crystal  case  functional  remark  upper-limit log10 k (k in s⁻¹) at 300 °C with 100 Pa of N₂ as bath gas
gas-phase reaction Al(iPr-amd)Cl2 → AlCl2 + iPr-amd  iPr-amd: N,N'-diisopropylacetamidinate  a collision-limit estimate on CCSD(T)//PBE0-D3(BJ) with Lindemann falloff  not checked against measurements  -27.8
the gas-phase reaction HfI4 → HfI3 + I  -  a collision-limit estimate on r²SCAN-D4//PBE0-D3(BJ) with Lindemann falloff  not checked against measurements  -15.2
gas-phase reaction Al(iPr-amd)I2 → AlI2 + iPr-amd  iPr-amd: N,N'-diisopropylacetamidinate  a collision-limit estimate on ωB97M(2)//PBE0-D3(BJ) with Lindemann falloff  not checked against measurements  -26.5
the gas-phase reaction WOBr4 → WBr4 + O  -  a collision-limit estimate on ωB97M-V//PBE0-D3(BJ) with Lindemann falloff  not checked against measurements; unsure, as CCSD(T) disagrees  -31.7
gas-phase reaction Al(CH3CH(CH2)CH3)2(iPr-amd) → Al(CH3CH(CH2)CH3)(iPr-amd) + CH3CH(CH2)CH3  iPr-amd: N,N'-diisopropylacetamidinate  a collision-limit estimate on ωB97M(2)//PBE0-D3(BJ) with Lindemann falloff  not checked against measurements  -10.6
the gas-phase reaction Ru(cymene)(tmm) → Ru(tmm) + cymene  cymene: p-cymene, tmm: trimethylenemethane  a collision-limit estimate on ωB97M-V//PBE0-D3(BJ) with Lindemann falloff  not checked against measurements; unsure, as CCSD(T) disagrees  -6.8
the gas-phase reaction cyclo[C(CH3)CH2CH2CH2CH] → cyclo[C(CH3)CHCH2CH2CH] + H  -  a collision-limit estimate on PBE0-D3(BJ) with Lindemann falloff  not checked against measurements  -13.6
gas-phase reaction WOBr2 → WBr2 + O  -  a collision-limit estimate on CCSD(T)//PBE0-D3(BJ) with Lindemann falloff  not checked against measurements; a ground state's spin is unsure  -52.3
gas-phase reaction AlH2(CH3CH(CH3)O) → AlH(CH3CH(CH3)O) + H  -  a collision-limit estimate on ωB97M-V//PBE0-D3(BJ) with Lindemann falloff  not checked against measurements  -16.1
gas-phase reaction TiBr4 → TiBr3 + Br  -  a collision-limit estimate on PBE0-D3(BJ) with Lindemann falloff  not checked against measurements  -11.6
gas-phase reaction Rh2Cl2(CO)4 → Rh2Cl2(CO)3 + CO  -  a collision-limit estimate on ωB97M(2)//PBE0-D3(BJ) with Lindemann falloff  not checked against measurements  -0.8
gas-phase reaction MoO2Cl → MoOCl + O  -  a collision-limit estimate on PBE0-D3(BJ) with Lindemann falloff  not checked against measurements  -39.2
gas-phase reaction CH3C(CH2)CH3 → CH3C(CH2)CH2 + H  -  a collision-limit estimate on PBE0-D3(BJ) with Lindemann falloff  not checked against measurements  -14.7
the gas-phase reaction Pt(CH3)2(cod) → Pt(CH3)(cod) + CH3  cod: 1,5-cyclooctadiene  a collision-limit estimate on CCSD(T)//PBE0-D3(BJ) with Lindemann falloff  not checked against measurements  -8.1
gas-phase reaction BH2OCH(CH2N(CH3)2)(CH3) → BH2OCHCH2N(CH3)2 + CH3  -  a collision-limit estimate on r²SCAN-D4//PBE0-D3(BJ) with Lindemann falloff  not checked against measurements  -8.9
the gas-phase reaction CH3N(CH3)CH2CHCH2 → N(CH3)2 + CH2CHCH2  -  a collision-limit estimate on ωB97M-V//PBE0-D3(BJ) with Lindemann falloff  not checked against measurements  -4.7